HSE gives La$_{2}$SiO$_{4}$(CN$_{2}$) in P2$_{1}$/c a calculated energy gap of 5.5 eV.

r2SCAN+U gives alpha-HfMo$_{2}$O$_{8}$ a modulus of elasticity in shear of 19 GPa and a Young modulus of 44 GPa.

r²SCAN gives BiThTe in P4/nmm a net magnetization of 0.0 μ_B/atom.

r²SCAN predicts that Cu$_{2}$Au$_{5}$Al in Pbam has a modulus of elasticity in shear of 32 GPa and a Young modulus of 89 GPa.